Simulation summary

optB88-vdW run on ordered Hf2NiAs0.25P0.75 (Cm) finished: DOS near EF (about ±0.4 eV) = 0.662 states/eV per atom
WC run on Ge2Si5C (P3m1), neutral antisite germanium on the silicon sublattice (site 2 of 5), 32-atom cell, from the pure elements (remark: doubtful: it includes the strain energy of another functional's geometry) finished: formation enthalpy = 0.10 eV
r2SCAN run on RbGeF2Cl (010) (P2_1/m), 9.0 Å film finished: ionization energy = 6.11 eV
r2SCAN run on TiWCu, (100) surface slab, about 8 Å thick (on the ordered crystal's own axes) finished: computed VBM–CBM gap = 0.00 eV